Simulation summary

## amorphous 2:1:2 indium-gallium-zinc oxide, O atom (neighbours Zn at 1.93 Å (which has 4 O), Zn at 1.98 Å (4 O), Zn at 2.00 Å (4 O), In at 2.11 Å (5 O); 2.29 Å from the defect) at an O vacancy (charge +2; the missing O was bonded to 1 Ga and 3 Zn; nearest metals Ga at 1.8 Å, Zn at 2.0 Å, Zn at 2.2 Å, Zn at 2.7 Å and In at 3.6 Å)
LAK with a full core hole on r2SCAN geometries results
remark: such values missed their lab check; a learned potential made the glass
O K-edge XANES onset shift (same atom, with defect minus without): 0.04 eV
defect-induced shift of the same atom's O K-edge absorption centroid: -0.25 eV

## Cu in place of one Mo atom 2.1 Å below the Mo(110) surface
rev-vdW-DF2 results
remark: this method missed its lab check on pure metals
substitutional formation energy E_form (Cu supplied by solid copper, Mo removed to solid molybdenum): 1.12 eV
energy change on moving the impurity to this site from an equivalent site 4.4 Å below the surface: 0.04 eV

## hydroxylated (-111) surface of monoclinic HfO2 with 2.3 terminal and 2.3 bridging OH groups per nm², N atom (in C3H8HfN; bonded to 2 C and Hf) of the adsorbed product of the step O-H* + (O)2Hf(NEtMe)2* → (O)3Hf(NEtMe)* + HNEtMe (earlier: Hf(NEtMe)4 binds at O-H and loses NEtMe as HNEtMe, then the grafted group loses NEtMe as HNEtMe to another O-H), coverage 0.76 × 10¹⁴ cm⁻²
PBEsol ΔSCF on r2SCAN+rVV10 geometries results
remark: not checked against measurements; the product may have lower forms
N 1s core-electron binding energy (CEBE) relative to that of N with 2 C and one Hf as bonded neighbors in the free TEMAH molecule: 0.01 eV

## aqueous cleavage of the Ge-Ge bond of GeH3-GeH3 (a cluster model of germanium) by HF, microsolvated by 3 additional H2O, c(etchant) = 1 mol/L, direct path without an adduct
LC-ωPBE-D3(BJ)/SMD//B3LYP-D4 results
remark: this method missed its lab check; a structure keeps a stray imaginary mode
ΔG(separated reactants → product complex) at 25 °C: 29.7 kJ/mol